DFT results

We ran HISS on a regular Si-Si bond with added F near the interface of SiO2 on relaxed Si0.5Ge0.5(001) (0.7 Å into the Si0.5Ge0.5 from interface 2) (remark: one site in one model; a metastable level in HSE06; the passivant doesn't stay bonded at the defect; the same calculation in HSE06 missed its lab check) and found that its ε(0/-1) − E_VBM, Si₀.₅Ge₀.₅ is 0.61 eV.